First-principles data

Ba2Cu2PSb (space group P-6m2, No. 187), +2% isotropic strain within the (0001) plane by PBE+D4 → theoretical Eg 0.00 eV
ordered Cd0.5Hg0.5Se (space group P-4m2, No. 115), +0.5% isotropic strain within the (001) plane by r2SCAN (remark: doubtful: the gap is so narrow that the bands may be crossed or inverted) → theoretical Eg 0.12 eV
ordered Ge0.5Si0.5O2 (space group Cmmm, No. 65) by HSE06@PBE → theoretical Eg 5.05 eV
ZrGeO4 (space group P-421m) by HSEsol → theoretical Eg 4.24 eV
BaSrTe2O6 (space group Pm, No. 6), +3% biaxial (001) strain at constant perpendicular cell length by PBE → theoretical Eg 2.43 eV
AlSb (space group F-43m, No. 216), +2.4% isotropic strain within the (111) plane by GW (G₀W₀@PBE) → theoretical Eg 1.34 eV; vs expt.: unstrained AlSb (F-43m): band gap = 1.63 eV (300 K)
InGa2P3 (space group P3m1, No. 156) by PBE0 → theoretical Eg 2.35 eV
FeCoB2 (space group Pmn21, No. 31), +1% isotropic strain within the (001) plane by PBEsol → theoretical Eg 0.00 eV